First-principles data

Q: What does r²SCAN give for Gd3Co2Ge4 in C2/m?
A: The per-atom electron population of the occupied Gd(5d) states is 2.3, the centre of gravity of the occupied Gd 5d states with respect to the Fermi energy is -2.62 eV, the per-atom electron population of the occupied Gd(4f) states is 7.0, the centre of gravity of the occupied Gd 4f states with respect to the Fermi energy is -5.17 eV, the per-atom electron population of the occupied Co(3d) states is 7.9 and the centre of gravity of the occupied Co 3d states with respect to the Fermi energy is -2.09 eV.

Task: estimate the r²SCAN result for wurtzite-stannite CCdTS.
Answer: per-atom electron population of the occupied Sn(5p) states 2.0, per-atom electron population of the occupied S(3p) states 4.9 and mean energy of the filled sulfur 3p states measured from the valence band edge -4.00 eV

Q: What does r²SCAN give for HfOsSi in P-62m?
A: The per-atom electron population of the occupied Hf(5d) states is 3.1, the centre of gravity of the occupied Hf 5d states with respect to the Fermi energy is -3.26 eV, the per-atom electron population of the occupied Os(5d) states is 7.1, the centre of gravity of the occupied Os 5d states with respect to the Fermi energy is -3.11 eV, the per-atom electron population of the occupied Si(3p) states is 2.9 and the centre of gravity of the occupied Si 3p states with respect to the Fermi energy is -4.30 eV.

Q: What does r²SCAN give for Y2ZnSnGe in Pmmn?
A: The per-atom electron population of the occupied Sn(5p) states is 3.4, the centre of gravity of the occupied Sn 5p states with respect to the Fermi energy is -2.23 eV, the per-atom electron population of the occupied Ge(4s) states is 1.4, the centre of gravity of the occupied Ge 4s states with respect to the Fermi energy is -8.33 eV, the per-atom electron population of the occupied Ge(4p) states is 3.4 and the centre of gravity of the occupied Ge 4p states with respect to the Fermi energy is -1.90 eV.